Computed values

* Hf2ZrS4TeSe [Cm, No. 8]: vdW-DF-C09 harmonic mean of the directional hole effective masses 0.418 m_0, formation energy referenced to the C2/m phases of Hf2ZrS4Se2 and Hf2ZrS4Te2 3.805 meV per atom
* Y3TlZnAs2P2 [Cmm2, No. 35]: rev-vdW-DF2 (remark: doubtful) harmonic mean of the directional hole effective masses 0.833 m_0
* KNa3Te2O6 [P-3, No. 147]: SCAN harmonic mean of the directional hole effective masses 1.639 m_0
* BaSrHfTiO6 [I-4, No. 82]: DFT-PBE (remark: doubtful) harmonic mean of the directional hole effective masses 1.320 m_0